Computed values

formula; case; method; remark; relative energy with respect to the average oxygen site, charge +1 [eV]
hydrogen interstitial (H_i) in amorphous Sn-Zn oxide with Sn:Zn = 1:1; mean over O sites bonded to 2 Sn + 1 Zn; r2SCAN meta-GGA; "a learned potential made the glass; not checked against measurements"; -0.02
interstitial H in amorphous In-Ga-Sn oxide (In:Ga:Sn = 4:1:1); mean over O sites bonded to 2 In + 2 Sn; r2SCAN meta-GGA; "a learned potential made the glass; not checked against measurements"; 0.30
H interstitial in 3:1:2 (In:Hf:Zn) amorphous In-Hf-Zn oxide; mean over O sites bonded to 1 In + 2 Hf + 1 Zn; r2SCAN meta-GGA; "a learned potential made the glass; not checked against measurements"; 0.19